Calculated properties

- Si₂Te₂I (P-1): GLLB-SC orientationally averaged effective hole mass (harmonic average) 0.593 m₀
- BaCaC2O6 (P21/m): HISS calculated band gap 7.69 eV
- Ag₃AsS₄ (silver thioarsenate) (Pmn2₁), (100) surface plane, 11.6 Å film: DFT (LDA) ionization potential (IP) 5.94 eV
- cadmium mercury zinc selenide CdHg₂Zn₂Se₅ (R3m): Stillinger-Weber (force field) lowest optical-branch frequency at the BZ center (negative for an imaginary mode) 29.96 1/cm
- Cd4HgS2Se3 (R3m), (11-20) surface, 8.5 Å film: HSE12 calculated lowest direct band-gap energy E_dir 2.386 eV
- half-Heusler TiPtGe (F-43m), substitutional chromium impurity at the germanium site, 1 in 8: PBEsol+SOC calculated E_gap (HOMO-LUMO) 0.000 eV
- strontium ruthenium zinc oxide Sr₂RuZnO₆ (C2/m), substitutional potassium impurity at the strontium site, 1 in 8: SevenNet-l3i5 (machine-learned potential) substitution energy E_sub 3.81 eV
- VGeO₄ (I4₁md), (110) surface plane, 6.6 Å film: WC largest local spin magnetic moment μ_spin 1.203 Bohr magnetons
- iron arsenide Fe₃As (Pm-3m): rVV10+SOC total magnetic moment per atom 1.48 μ_B/atom
- scandium gallium aluminum nitride Sc₂GaAlN₄ (Pm), neutral aluminum interstitial, 32-atom cell, from the pure elements: DFT-PBEsol formation enthalpy 3.47 eV
- yttrium scandium antimonide Y₅ScSb₆ (C2/m), neutral yttrium vacancy (site 1 of 3), 36-atom cell, from the pure elements: vdW-DF2 (remark: doubtful: it includes the strain energy of another functional's geometry) formation enthalpy 3.72 eV
- intermetallic Ta₅Mn₄Fe (P4/mmm): DFT-PBEsol second-order elastic constant C13 148.8 GPa, second-order elastic constant C33 474.1 GPa, second-order elastic constant C44 82.85 GPa, largest local spin magnetic moment μ_spin 0.793 Bohr magnetons, ν (Hill average) 0.314, v_L (polycrystal) 5.330 km/s